hexagonal Se4TaV in P-6m2, hexagonal, neutral Se monovacancy (v_Se) (next to 3 Ta), 24-atom simulation cell, with respect to the elemental phases by PBE+D3(BJ) → formation energy 2.69 eV
rhombohedral AlAs2Ga4Sb3 in R3m, rhombohedral, neutral Sb monovacancy (VSb) (next to 1 Al and 3 Ga), 30-atom simulation cell, with respect to the elemental phases by GGA-PBEsol → formation energy 2.72 eV
Mg3Zn5S8 in Pm, neutral Zn vacancy (site 5 of 5), 32-atom cell, from the pure elements by PET-OMat-S (machine-learned potential) → formation energy 4.03 eV
beta-MnO2 in P42/mnm, neutral O interstitial, 24-atom cell, Mn-rich by GGA-PBEsol → formation energy 7.71 eV
LiAlH4 in Cmm2, neutral Al vacancy, under +0.75% of biaxial strain in the (110) plane, 48-atom cell, from the pure elements by vdW-DF (remark: doubtful: it includes the strain energy of another functional's geometry) → formation energy 7.70 eV
monoclinic Ge2HfO8Sn in C2, monoclinic, neutral Ge monovacancy (VGe) (site 1 of 2), 24-atom simulation cell, with respect to the elemental phases by MACE-MPA-0 (machine-learned potential) → formation energy 10.44 eV
GeP, neutral P monovacancy (VP) (site 3 of 3) in a sheet, Ge-rich limit, 36-atom supercell by PET-MAD-S 1.6 (machine-learned potential) → formation energy 1.94 eV
rhombohedral ordered InP0.25As0.75 in R3m, rhombohedral, neutral As monovacancy (VAs) (site 3 of 3), 32-atom simulation cell, with respect to the elemental phases by MACE-MPA-0 (machine-learned potential) → formation energy 1.84 eV